Simulation summary

formula, symmetry, functional, result
Na2CuMnCl6, P1, r2SCAN+U, "density of states effective mass for electrons 11 m_0; 300 K effective density of conduction-band states N_C 9.3e+20 per cm³; energy separation to the next conduction band of the same spin 3.76 eV; absolute energy difference between the majority- and minority-spin conduction band edges 3.72 eV; m_h* 11 m_0; m*_DOS,h 7.2 m_0"
C10H15N3O2, P2/c, r2SCAN+rVV10, "density of states effective mass for electrons 11 m_0; 300 K effective density of conduction-band states N_C 8.7e+20 per cm³; spacing of the two lowest CBs 0.00 eV; m_h* 2.8 m_0; m*_DOS,h 4.6 m_0; effective density of states at the valence band edge at 300 K 2.5e+20 per cm³"
MnGa2S4, C2/c, DFT (r2SCAN), "density of states effective mass for electrons 0.41 m_0; 300 K effective density of conduction-band states N_C 6.5e+18 per cm³; energy separation to the next conduction band of the same spin 0.00 eV; m_h* 14 m_0; m*_DOS,h 8.3 m_0; effective density of states at the valence band edge at 300 K 6e+20 per cm³"
Tl2SeCl6, Fm-3m, r2SCAN+rVV10, "density of states effective mass for electrons 1.4 m_0; 300 K effective density of conduction-band states N_C 4.1e+19 per cm³; spacing of the two lowest CBs 1.02 eV; m_h* 3.0 m_0; m*_DOS,h 10 m_0; effective density of states at the valence band edge at 300 K 8e+20 per cm³"
K2LaCeS4, P2/m, r2SCAN+rVV10, "density of states effective mass for electrons 2.4 m_0; 300 K effective density of conduction-band states N_C 9.2e+19 per cm³; energy separation to the next conduction band of the same spin 0.01 eV; absolute energy difference between the majority- and minority-spin conduction band edges 0.09 eV; m*_DOS,h 16 m_0; effective density of states at the valence band edge at 300 K 1.6e+21 per cm³"
BiFe2InO6, R3, r2SCAN+U, "density of states effective mass for electrons 1.6 m_0; 300 K effective density of conduction-band states N_C 5.1e+19 per cm³; energy separation to the next conduction band of the same spin 0.27 eV; absolute energy difference between the majority- and minority-spin conduction band edges 0.12 eV; m_h* 2.2 m_0; m*_DOS,h 2.1 m_0"
RbSrTaO4, P21/m, DFT (r2SCAN), "density of states effective mass for electrons 0.56 m_0; 300 K effective density of conduction-band states N_C 1.1e+19 per cm³; spacing of the two lowest CBs 1.35 eV; m_h* 5.6 m_0; m*_DOS,h 10 m_0; effective density of states at the valence band edge at 300 K 8.5e+20 per cm³"
K2ReO3, P63/mcm, DFT (r2SCAN), "density of states effective mass for electrons 19 m_0; 300 K effective density of conduction-band states N_C 2.2e+21 per cm³; spacing of the two lowest CBs 0.00 eV; m_h* 8.5 m_0; m*_DOS,h 11 m_0; effective density of states at the valence band edge at 300 K 9.4e+20 per cm³"
AgMgF4, P21/c, DFT (r2SCAN), "density of states effective mass for electrons 20 m_0; 300 K effective density of conduction-band states N_C 2.2e+21 per cm³; energy separation to the next conduction band of the same spin 0.01 eV; m_h* 26 m_0; m*_DOS,h 17 m_0; effective density of states at the valence band edge at 300 K 1.7e+21 per cm³"
Tl2MnPuCl8, P2/m, r2SCAN+U+rVV10, "density of states effective mass for electrons 13 m_0; 300 K effective density of conduction-band states N_C 1.1e+21 per cm³; energy separation to the next conduction band of the same spin 0.11 eV; m_h* 2.3 m_0; m*_DOS,h 2.1 m_0; effective density of states at the valence band edge at 300 K 7.5e+19 per cm³"
CaH4As2O8, P-1, DFT (r2SCAN), "density of states effective mass for electrons 0.51 m_0; 300 K effective density of conduction-band states N_C 9.1e+18 per cm³; spacing of the two lowest CBs 1.64 eV; m_h* 12 m_0; m*_DOS,h 13 m_0; effective density of states at the valence band edge at 300 K 1.2e+21 per cm³"
lithium chloride (LiCl), P6_3mc, DFT (r2SCAN), "density of states effective mass for electrons 0.53 m_0; 300 K effective density of conduction-band states N_C 9.6e+18 per cm³; spacing of the two lowest CBs 2.15 eV; m_h* 2.3 m_0; m*_DOS,h 2.8 m_0; effective density of states at the valence band edge at 300 K 1.2e+20 per cm³"